First-principles data

Within r²SCAN+rVV10, MoF6 adsorbed on clean CoSi2(111) surface with Si-Co-Si trilayer termination (surface cell area 1.10 nm²) (remark: includes a rearrangement of the surface; the adsorbed molecule has a nearly broken bond) is found to have a minimum interatomic distance between F of the adsorbed molecule and Si of the substrate surface of 1.69 Å, a max. Δd/d0 of the molecule's Mo-F bonds on adsorption of 23 % and a net charge of the adsorbed molecule by Bader charge analysis of -2.00 e.